crystal	symmetry	system	functional	remark	vibrational frequency below which modes carry 50% of the phonon heat flux [THz]	phonon mean free path ℓ at which the normalised accumulated κ is 50% [nm]
zinc telluride (ZnTe)	-	Ge substitutional on Te, charge -2, no free-carrier scattering, 1e20 defects/cm³, 300 K, relaxation-time approximation	HSE06 (partly with r2SCAN force constants) + T-matrix and Boltzmann transport	the same calculation in r2SCAN missed its lab check on dopants that give free carriers; the defect's scattering is probably a little low; the change in the bonds probably reaches beyond the atoms calculated	0.92	440
wurtzite ZnO	P63mc	K on Zn's site, charge -1, no free-carrier scattering, 1e20 defects/cm³, 300 K, relaxation-time approximation	HSE06 (partly with r2SCAN force constants) + T-matrix and Boltzmann transport	the same calculation in r2SCAN missed its lab check on dopants that give free carriers; the defect's scattering is probably a little low	1.8	120
C	Fd-3m	interstitial Ar, neutral, 1e20 defects/cm³, 300 K, relaxation-time approximation	r2SCAN + T-matrix and Boltzmann transport	this method missed its lab check	4.9	1900
rutile germanium(IV) oxide	P4_2/mnm	C substitutional on O, charge -1, 1 unpaired electron, no free-carrier scattering, 1e20 defects/cm³, 300 K, relaxation-time approximation	PBEsol (partly with r2SCAN force constants) + T-matrix and Boltzmann transport	the same calculation in r2SCAN missed its lab check on dopants that give free carriers; the defect's scattering is probably a little low; leaves out scattering by the defect's spin or reorientation	3.8	61
germanium (Ge)	-	Ir substitutional, charge -1, no free-carrier scattering, 1e20 defects/cm³, 300 K, relaxation-time approximation	PBEsol (partly with r2SCAN force constants) + T-matrix and Boltzmann transport	the same calculation in r2SCAN missed its lab check on dopants that give free carriers; rough, as its electronic state depends on the k-points; the host's gap nearly or wholly closes in this functional; the force constants are rough; sensitive to a small gap between the defect's levels	2.2	53
4H-SiC	P63mc	Na on C's site, 4H polytype, hexagonal (h) C site, charge +2, 1 unpaired electron, Na relaxed off the site, like an interstitial beside a vacancy, no free-carrier scattering, 1e20 defects/cm³, 300 K, relaxation-time approximation	PBEsol (partly with r2SCAN force constants) + T-matrix and Boltzmann transport	the same calculation in r2SCAN missed its lab check on dopants that give free carriers; the defect's scattering is probably a little low; leaves out scattering by the defect's spin or reorientation; may not be converged in the phonon mesh; from a small supercell, whose images affect the defect strongly; rough, as a distortion around the defect is nearly unstable; sensitive to a small gap between the defect's levels	2.6	760
zinc-blende GaSb	F-43m	Hf on Ga's site, charge +1, no free-carrier scattering, 1e20 defects/cm³, 300 K, relaxation-time approximation	PBEsol (partly with r2SCAN force constants) + T-matrix and Boltzmann transport	the same calculation in r2SCAN missed its lab check on dopants that give free carriers; the defect's scattering is probably a little low; the host's gap nearly or wholly closes in this functional	0.85	180
magnesium monoxide (MgO)	-	Cu substitutional on Mg, neutral, 1 unpaired electron, 1e20 defects/cm³, 300 K, relaxation-time approximation	r2SCAN + T-matrix and Boltzmann transport	this method missed its lab check; leaves out scattering by the defect's spin or reorientation	6.7	26
β-gallium sesquioxide	-	C at an interstitial site, charge +4, no free-carrier scattering, 1e20 defects/cm³, 300 K, relaxation-time approximation	PBEsol (partly with r2SCAN force constants) + T-matrix and Boltzmann transport	the same calculation in r2SCAN missed its lab check on dopants that give free carriers; the defect's scattering is probably a little low; rough, as a distortion around the defect is nearly unstable	2.1	27
monoclinic zirconium(IV) oxide	P2_1/c	As substitutional on O, threefold O site, charge +5, As relaxed off the site, like an interstitial beside a vacancy, no free-carrier scattering, 1e20 defects/cm³, 300 K, relaxation-time approximation	r2SCAN + T-matrix and Boltzmann transport	this method missed its lab check on dopants that give free carriers; the defect's scattering is probably a little low; the host's anharmonic force constants fit less well than usual	2.8	14
IGZO (ZnInGaO4)	R3m	Ir substitutional on In, ordered model, neutral, 1e20 defects/cm³, 300 K, relaxation-time approximation	HSE06 (partly with r2SCAN force constants) + T-matrix and Boltzmann transport	the same calculation in r2SCAN missed its lab check; the real, disordered material conducts heat much less well	1.8	150
alpha-aluminum(III) oxide	-	Pt substitutional on Al, charge -3, Pt relaxed off the site, no free-carrier scattering, 1e20 defects/cm³, 300 K, relaxation-time approximation	HSE06 (partly with r2SCAN force constants) + T-matrix and Boltzmann transport	the same calculation in r2SCAN missed its lab check on dopants that give free carriers; the defect's scattering is probably a little low; may not be converged in the phonon mesh	5.2	21
bixbyite diindium trioxide	-	Sc substitutional on In, C2-symmetric In site, charge +2, no free-carrier scattering, 1e20 defects/cm³, 300 K, relaxation-time approximation	r2SCAN + T-matrix and Boltzmann transport	this method missed its lab check on dopants that give free carriers; the defect's scattering is probably a little low	1.4	130
β-trisilicon tetranitride	-	Zn substitutional on Si, neutral, 2 unpaired electrons, 1e20 defects/cm³, 300 K, relaxation-time approximation	PBEsol (partly with r2SCAN force constants) + T-matrix and Boltzmann transport	the same calculation in r2SCAN missed its lab check; leaves out scattering by the defect's spin or reorientation; may not be converged in the phonon mesh; this method makes the pure crystal's conductivity far too high; the force constants are rough; sensitive to a small gap between the defect's levels	2.6	240
zinc monoselenide (ZnSe)	-	H at an interstitial site, charge +1, no free-carrier scattering, 1e20 defects/cm³, 300 K, relaxation-time approximation	HSE06 (partly with r2SCAN force constants) + T-matrix and Boltzmann transport	the same calculation in r2SCAN missed its lab check on dopants that give free carriers; the defect's scattering is probably a little low; rough, as an atom is too loosely held to be harmonic	1.7	52
aluminium antimonide (AlSb)	-	N substitutional on Sb, charge -1, 1 unpaired electron, no free-carrier scattering, 1e20 defects/cm³, 300 K, relaxation-time approximation	r2SCAN + T-matrix and Boltzmann transport	this method missed its lab check on dopants that give free carriers; the defect's scattering is probably a little low; leaves out scattering by the defect's spin or reorientation	1.1	470